DFT results

ωB97X-D3(BJ) predicts that the exchange reaction TiHI3(g) + AlH3(g) → TiH2I2(g) + AlH2I(g) has a Ti–H internuclear separation for the new bond in the first-listed product of 1.67 Å, a Mayer bond order between the newly bonded Ti and H atoms in the first product of 0.98, a first product's Hirshfeld charge on titanium of 0.34 e, a new Al–I bond length in the second product of 2.45 Å, a MBO of the newly formed Al–I bond in product 2 of 1.20 and a Hirshfeld charge at the Al center of the second product of 0.46 e.

ωB97X-D3(BJ) predicts that the exchange reaction TiH3I(g) + BH3(g) → TiH4(g) + BH2I(g) has a Ti–H internuclear separation for the new bond in the first-listed product of 1.69 Å, a Mayer bond order between the newly bonded Ti and H atoms in the first product of 0.97, a first product's Hirshfeld charge on titanium of 0.57 e, a new B–I bond length in the second product of 2.10 Å, a MBO of the newly formed B–I bond in product 2 of 1.36 and a Hirshfeld charge at the B center of the second product of 0.12 e.